## GeIrNi2PtSi3 [Pm], SL with (m, n) = (1, 1)
DFT-PBEsol results
average volume per atom: 13.5 Å³/atom

## SrMgZnN2 [P2/m], 1 + 1 superlattice
DFT-PBE results
average volume per atom: 14.2 Å³/atom